ErNiSn4 in Cmmm was studied in DFT (r2SCAN) (remark: 4f moments left out), where its net moment equals 0.00 μB/atom.